| Formula | Symmetry | Case | Functional | Result |
|---|---|---|---|---|
| zincblende BePo | - | - | DFT-HSE06 | calculated max. energy gap near E_F 2.235 eV; calculated occupied-unoccupied gap 2.235 eV |
| FeN2 | Pnnm | P substituting for N, 1 in 16 | DFT-PBEsol | D(E) averaged from about 0.4 eV below to about 0.4 eV above E_F 0.684 states/eV per atom; spin polarization P close to the Fermi level -7.43 %; total magnetic moment per cell 0.602 Bohr magnetons; maximum site-projected spin moment 0.147 Bohr magnetons |
| Ti₇CuAl₆ | P2/m, #10 | substitutional magnesium on the titanium site (MgTi) (site 2 of 4), 1/14 substitution | DFT-r2SCAN | energy of substitution 0.94 eV |
| Nb4Co5Ni3 | Pm | - | PET-OMat-S (machine-learned potential) | transverse sound velocity v_t of the polycrystalline aggregate 3.057 km s⁻¹; Debye temperature Θ_D from the average sound velocity 434.9 K |